First-principles data

Zr-alloyed SrTiO₃ perovskite with 1 Zr on the Ti sublattice per 4 formula units, P1 structure, (001) film constrained to the SrMoO₃ lattice by r²SCAN+rVV10 (remark: not checked against measurements; for one orientation of the dopants) => mean bond length of Sr 2.740 Å, shortest bond of Sr 2.551 Å, effective coordination number of Sr 10.5, largest displacement of Sr from its ideal site 0.13 Å, mean bond length of Zr 2.072 Å, shortest bond of Zr 2.055 Å
m-phase HfO₂ (P21/c), uncompensated V_O site fraction 3.12%, clamping: polar-phase (001) plane at 0% biaxial strain, orientation: lowest in energy for this phase, cell: Hf₃₂O₆₂ by r²SCAN+rVV10 => mean Born effective charge of Hf 5.05 e, mean Born effective charge of O -2.61 e
4H-SiC (space group P6₃mc), indium replacing silicon (In_Si), 4H polytype, charge 0, spin 1/2, on the hexagonal site of Si, about C1 symmetry, nucleus: Si with 4 C at 1.85 to 1.89 Å, 1.85 Å from the atom with the most spin by DD-PBE0 on HSE06 geometries => net spin on the atom (in its Voronoi cell) 0.002 electrons
phosphorus replacing one host atom in the outermost plane of the copper (110) surface by rev-vdW-DF2 (remark: this method missed its lab check on pure metals) => substitution energy (P taken from gaseous PH3 minus 3/2 H2, Cu returned to solid Cu) -1.19 eV, segregation energy (from the like site 3.7 Å deep, negative if this site is favored) -1.07 eV
an O vacancy with added N near the interface of amorphous HfO2 on amorphous InGa3Zn2O8, 0.7 Å into the amorphous InGa3Zn2O8 from interface 1 by TASK (remark: one site in one model; includes a wider rearrangement of the stack; the same calculation in HSE06 missed its lab check) => transition level above valence band of amorphous InGa3Zn2O8 (+4/+3) 1.30 eV, transition level above valence band of amorphous InGa3Zn2O8 (+3/+2) 1.67 eV
the aqueous oxidation of the Ge-Ge bond of GeH(OH)2-GeH3 (a cluster model of germanium) by H2O2, 3 further explicit waters, etchant at 1 mol/L, multistep oxidation by PBE0-D3(BJ)/SMD//B3LYP-D4 (remark: this method missed its lab check; the change with temperature is unreliable; a lower path may exist; ωB97M-V's barriers for Ge and SiGe are far above those from measured etch rates) => log10 of the Eyring rate per bond in s⁻¹ (80 °C, 1 mol/L of etchant) -7.6
amorphous oxide of Ga and Zn in the atomic ratio 1:5, O atom (bonded to 2 Ga and 1 Zn; 3.62 Å from the defect) at an O vacancy (charge +2; the missing O was bonded to 1 Ga and 3 Zn; nearest metals Zn at 2.1 Å, Zn at 2.2 Å, Zn at 2.3 Å, Ga at 2.4 Å and Zn at 3.5 Å) by HSE06 on r²SCAN geometries (remark: such values missed their lab check; a learned potential made the glass; includes a lasting rearrangement of the glass) => quadrupole coupling C_Q of ¹⁷O 4.10 MHz
amorphous form of In₂O₃, O atom (bonded to 4 In; 3.20 Å from the defect) at an O vacancy (charge 0; the missing O was bonded to 3 In; nearest metals In at 1.5 Å, In at 2.0 Å, In at 2.3 Å, In at 3.4 Å and In at 3.6 Å) by r2SCAN meta-GGA (remark: not checked against measurements; a learned potential made the glass; it may ionize in a larger cell; with the core hole its sign may differ) => initial-state O 1s binding-energy shift (relative to its element's mean in the defect-free film) 0.08 eV, initial-state O 1s binding-energy shift (relative to the same atom without the defect) 0.00 eV
tetragonal BaTiO₃, tin replacing barium (Sn_Ba) by r2SCAN meta-GGA (remark: the perfect host is probably unstable at 0 K) => distance from the Sn atom to its nearest neighbour, O (charge +2) 2.07 Å, displacement of the Sn atom from the lattice site (charge +2) 0.88 Å, distance from the Sn atom to its nearest neighbour, O (charge +1) 2.13 Å, displacement of the Sn atom from the lattice site (charge +1) 0.78 Å
reaction CoF₂Cl⁺(g) → CoFCl⁺(g) + F(g) by ωB97M-V//ωB97X-D3(BJ) (remark: not checked against measurements; a ground state's spin is unsure) => dissociation energy at 0 K 1.86 eV
gaseous W(CH3O)Cl4 by ωB97X-D3(BJ) => dipole moment 4.36 D
gas-phase dissociation SiCl2(OEt) → SiCl2 + OEt by PBE0-D3(BJ)//ωB97X-D3(BJ) (remark: not checked against measurements; a structure keeps a stray imaginary mode) => bond dissociation energy at 0 K 2.99 eV
amorphous indium gallium zinc oxide (In:Ga:Zn = 1:2:1 in atomic ratio) with interstitial hydrogen by HSE06 (relaxed in HSE06) (remark: a learned potential made the glass; not checked against measurements; the RPA puts such levels lower in energy; some of its traps are shallow in r2SCAN, and may ionise in a larger cell) => standard deviation over sites of the transition level (+1/-1) 0.25 eV, standard deviation over sites of the transition level (+1/-1, after any downhill hop at each charge) 0.24 eV
otherwise H-covered Ge(001) with a (2×1) reconstruction, reaction SiH3* + H* → SiH2* + H2(g) (elimination from an adsorbed fragment; the group's H leaves with the other site's H) at the two atoms of one dimer (Ge-SiH3 and Ge-H), slab model with a 2.56 nm² lateral cell by r²SCAN+rVV10 (remark: not checked against measurements; a spin crossing wasn't calculated; the path's product lies well above the lowest) => reverse barrier (from the adsorbed products) 0.11 eV
extra carbon atom in an interstitial position near the SiO₂/SiC(112̄0) boundary (4H polytype), 0.9 Å into the 4H-SiC from interface 1, bonded to 1 C + 2 Si at charge +2, bonded to 1 C + 3 Si at charge -2 by HSE06 hybrid DFT (remark: one site in one model; the defect moves or rebonds away from this site) => net spin moment (charge state 0) 0.00 μB, length of the C atom's shortest bond, to C (charge state 0) 1.554 Å, intrinsic atomic orbital (IAO) charge of the C atom (charge state 0) -0.85 e
adsorbate-free Mo(110) against non-crystalline Si₃N₄ with 4.3 NH₂ and 4.3 NH per square nanometre, initial uptake of tricarbonyl(cycloheptatriene)molybdenum after the inhibitor aniline (100 Pa; a layer with a one-molecule gap in each cell wherever it stays), precursor pressure of 10 Pa by transition-state theory on optB88-vdW//r²SCAN+rVV10 (no better than guessing on published processes) (remark: r2SCAN+rVV10 missed its lab check on sticking probabilities; first steps on ideal surfaces, not a film's selectivity; one patch of a glass that a learned potential made; the slab has a lower form; this approach missed its lab check on selectivity; uptake on Mo(110) may be too high) => log10 of the uptake rate on Mo(110) over that on Si3N4 (150 °C) 12.3, log10 of the uptake rate on Mo(110) over that on Si3N4 (250 °C) 11.0, log10 of the uptake rate on Mo(110) over that on Si3N4 (350 °C) 10.1
PtSi (space group Pnma) by PBEsol + non-self-consistent spin-orbit coupling on rescaled r²SCAN geometries (remark: not checked against measurements) => bulk ballistic conductance per area at 300 K (along [001]) 0.390 ×10¹⁵ S/m²
acid–base equilibrium [Fe(C₆H₅O₂)(H₂O)₄]²⁺ ⇌ H⁺ + [Fe(C₆H₄O₂)(H₂O)₄]⁺ in aqueous medium, ligand, in any protonation state: catecholate by PBE0-D3(BJ)/SMD//B3LYP-D4 with 12 explicit outer waters (remark: the same calculation in ωB97M-V/SMD missed its lab check; the method's mean absolute error on like measurements is 2.2 log units; a ligand is largely a radical, so the oxidation state is only formal) => pKa at 25 °C -4.5
the reaction SiHBr2* → SiBr2* + H* on Si-terminated hexagonal MoSi2(10-11) by rev-vdW-DF2 (remark: not checked against measurements; the surface itself rearranges) => reaction energy (each species adsorbed separately) -0.60 eV
RhAl (space group Pm-3m), randomly placed Al atoms on Rh sites, 2.8 per 100 lattice sites, or 6% of the Rh sites, atoms at rest, averaged over directions by r²SCAN + Kubo-Greenwood on PBEsol geometries (remark: not checked against measurements; over 15% unsure, as the sampled cells differ) => residual resistivity 51.6 μΩ cm, residual resistivity per defect concentration 18 μΩ cm per % of sites
gaseous BiBr3, name: bismuth tribromide by CCSD(T)//ωB97X-D3(BJ) (remark: not checked against measurements) => vertical ionization energy 10.01 eV, adiabatic ionization energy 9.76 eV, vertical electron affinity 1.47 eV, adiabatic electron affinity 2.43 eV, anion vertical detachment energy 3.77 eV
e + SeCl₂ → Cl + SeCl+ + 2e (dissociative ionization, gas phase) by B2GP-PLYP-D3(BJ)//ωB97X-D3(BJ) (remark: not checked against measurements) => thermochemical threshold energy at 0 K 11.66 eV
Y-doped layered hexagonal GaN (8.33% of cation sites, layers held flat), in-plane cell vectors of the wurtzite phase's (0001) plane scaled by 0% biaxial strain, one special quasi-random Ga₄₄Y₄N₄₈ cell by HSE06 on r²SCAN+rVV10 geometries (remark: not checked against measurements) => highest filled level relative to the wurtzite film's (aligned at the anions) 0.28 eV, lowest empty level relative to the wurtzite film's (aligned at the anions) 0.15 eV
CaPdSi (space group P21/c), r2SCAN structure, axes b < a < c by HSE06 hybrid DFT => product ρλ of resistivity and mean free path (constant mean free path, from the conductivity's mean over directions) 28.8 ×10⁻¹⁶ Ω m²